Simulation summary

The reaction Mo(NtBu)2(NMe2)2 → Mo(NtBu)(NMe2)2* + NtBu* (Mo(NtBu)2(NMe2)2 = bis(tert-butylimido)bis(dimethylamido)molybdenum) on bare C54-TiSi2(001) (1.57 nm² cell) was studied in r2SCAN+rVV10 (remark: other bonds change too; the slab has a lower form), where its Mo–N separation at the saddle point for the bond that breaks equals 2.92 Å and its lower limit on the imaginary-mode wavenumber at the TS equals 49 cm⁻¹.

The reaction Mo(NMe2)4 → Mo(NMe2)3* + NMe2* (Mo(NMe2)4 = tetrakis(dimethylamido)molybdenum) on bare Co(0001) surface (0.84 nm² cell) was studied in r2SCAN+rVV10 (remark: crowded by its periodic images), where its Mo–N separation at the saddle point for the bond that breaks equals 3.28 Å and its lower limit on the imaginary-mode wavenumber at the TS equals 44 cm⁻¹.

Within r2SCAN+rVV10, the reaction Mo(NtBu)2(NMe2)2 → Mo(NtBu)2(NMe2)* + NMe2* (Mo(NtBu)2(NMe2)2 = bis(tert-butylimido)bis(dimethylamido)molybdenum) on bare Mo(110) surface (1.54 nm² cell) is found to have a Mo–N separation at the saddle point for the bond that breaks of 2.47 Å and a lower limit on the imaginary-mode wavenumber at the TS of 45 cm⁻¹.